crystal & symmetry & system & functional & result \\
\hline
Cs2AgAlCl6 & Fm-3m & at the lattice parameters of Cs2KAlCl6 & r2SCAN+D3(BJ) & min. optical phonon freq. at Γ (imag. as negative) 26.51 cm^-1; ⟨ε$_{∞}$⟩ 2.972; isotropically averaged refractive index n(λ → ∞) 1.724; Δn (n$_{e}$ − n$_{o}$) 0.000 \\
Ni2CuSn & I4/mmm & +2% biaxial strain in the (001) plane, other dimensions held & LDA+SOC & density of electronic states g(E) within roughly 0.2 eV on either side of the Fermi level 0.607 states/eV per atom; average v$_{F}$ 5.005 10⁵ m/s \\